Calculations on the reaction O-Co(iPr-amd)* + H2O + H2O → O-Co(OH)* + HiPr-amd + H2O (co-reactant's ligand exchange; following O-H* + Co(iPr-amd)2 → O-Co(iPr-amd)* + HiPr-amd; the grafted Co is bonded to one O and one OH of the surface; iPr-amd = N,N'-diisopropylacetamidinato) on α-cristobalite SiO2(101) surface with a single-silanol density of 4.9 nm⁻² (slab model with a 1.63 nm² lateral cell) with r2SCAN+rVV10 (remark: the reference surface isn't in its lowest form; the reference surface relaxed to a lower form) yield a zero-point correction to the activation barrier (from the adsorbed state) of -0.17 eV, a zero-point correction to the transition-state energy (relative to the separated reactants) of 0.03 eV, a zero-point correction to the co-adsorption energy of both molecules before reaction of 0.21 eV and a zero-point correction to the reaction energy (from the separated reactants to the separated products) of 0.09 eV. With r2SCAN+rVV10, we obtain for the etch step (*Ge)3Ge(OCH3) + HCl(g) → (*Ge)2GeCl(OCH3) + *GeH (HCl breaking the Ge-Ge back bond) on Ge(111) with one H on each top Ge atom (periodic surface cell, 1.25 nm² in area) a zero-point correction to the activation barrier (from the adsorbed state) of -0.09 eV, a zero-point correction to the transition-state energy (relative to the separated reactants) of -0.04 eV, a zero-point correction to the adsorption energy before reaction of 0.05 eV and a zero-point correction to the reaction energy (from the separated reactants to the product) of 0.05 eV.